Simulation summary

Compound, Symmetry, System, Method, Cell volume per atom [Å³ per atom]
ordered CuGa₁.₅Al₁.₅, P4̄m2, under an applied pressure of 5 GPa, GGA-PBEsol, 14
GeSiW, I4mm, (001) in-plane biaxial strain of +1%, revPBE, 15